Simulation summary

Compound, Symmetry, System, Functional, Remark, Static dielectric constant, measured
Be2Zn2TeSe3, "Pm, No. 6", -, DFT (r2SCAN), -, 8.9, -
RbVOBr2Cl2, "C2, No. 5", -, DFT (r2SCAN), doubtful, 6.2, -
tetragonal strontium tungstate, -, -0.8% strain applied along the [110] axis, DFT (r2SCAN), -, 8.7, "unstrained SrWO4 (I41/a): static permittivity = 7.9 (ceramic, microwave frequency)"
Ga5AlN6, "Cmmm, No. 65", under biaxial strain of +2% in the (001) plane, DFT (r2SCAN), -, 83.1, -
Sr3Ga3Ge2SbO14, "P321, No. 150", under biaxial strain of +3% in the (0001) plane, r2SCAN+D3(BJ), -, 13.6, -
FrLuS2, "P63/mmc, No. 194", -, DFT (r2SCAN), -, 12.0, -
LiNbO3-type lithium tantalate, -, -, DFT (PBEsol), -, 40.8, "static permittivity = 47 (LiNbO3 type, single crystal, at 1 kHz)"
La3CuO6, "P2/m, No. 10", -, DFT (PBEsol), doubtful, 19.1, -
Mg2SiO4, Cmc21, at 15 GPa, DFT (PBEsol), -, 12.1, "Mg2SiO4 (olivine, Pnma) at ambient pressure: static permittivity = 6"
MgGa2S2Te2, "C2, No. 5", -, DFT (r2SCAN), -, 9.4, -
Na2MgCl4, "Cmmm, No. 65", -, r2SCAN+D3(BJ), -, 4.7, -
KAgCaSeS, "P-1, No. 2", -, DFT (PBEsol), -, 9.5, -
BiSbV2O8, "P2, No. 3", -, DFT (r2SCAN), doubtful: two programs disagree under PBEsol, 25.1, -
CsRbLiInH6, "P3m1, No. 156", under biaxial strain of -0.8% in the (0001) plane, DFT (r2SCAN), -, 9.5, -
Ca2PbS3, P-3m1, -, DFT (PBEsol), -, 20.6, -
CaGe4O9, "C2, No. 5", under biaxial strain of -1% in the (010) plane, DFT (PBEsol), -, 13.5, -
ScAgS2, "P3m1, No. 156", -, DFT (PBEsol), -, 18.3, -
Mg2CdZnO4, "Cm, No. 8", -, DFT (r2SCAN), -, 7.6, -
Hf3TiO8, "C2/m, No. 12", under biaxial strain of -2.4% in the (001) plane, DFT (PBEsol), -, 55.8, -
Ca4As2BrI, "R-3m, No. 166", applied [11-20]–[1-100] shear of +1.5%, DFT (PBEsol), -, 13.4, -
YAgSe2, P-421m, -, DFT (r2SCAN), -, 17.1, -
SnHfO3, "R3m, No. 160", R3c before relaxation, DFT (PBEsol), -, 24.7, -
Cs3Ag2I, "P4/mmm, No. 123", -, DFT (r2SCAN), doubtful, 8.9, -
Mg3PBr3, "Pm, No. 6", -, DFT (r2SCAN), -, 6.0, -
K3RbGe2As4, "Cm, No. 8", -1% strain applied along the [100] axis, DFT (PBEsol), doubtful, 12.5, -
CdZn4Te4S, "I-4, No. 82", -, DFT (PBEsol), doubtful, 11.6, -
SrSiTeO6, "P-6c2, No. 188", in the BaSiTeO6 lattice, DFT (PBEsol), -, 11.1, -
K2CdTe2, "Ibam, No. 72", -, DFT (r2SCAN), -, 8.7, -
Cs3Rb3Cl2Br4, C2, -, DFT (PBEsol), -, 5.8, -
Na3HF2, "Immm, No. 71", +1.6% strain applied along the [001] axis, DFT (PBEsol), -, 6.6, -
Sr4Zr3PbO12, P-1, -, DFT (PBEsol), -, 31.8, -
ZnAl2O4 spinel, Fd-3m, "-3% biaxial strain in the (110) plane, other dimensions held", r2SCAN+D3(BJ)-ATM, -, 7.6, "unstrained ZnAl2O4 (spinel, Fd-3m): static permittivity = 8.5 (ceramic, at microwave frequency)"